Calculated properties

DFT (r2SCAN) gives Co2 Fe3 [No. 139] a DOS at EF of 0.34 per eV per atom.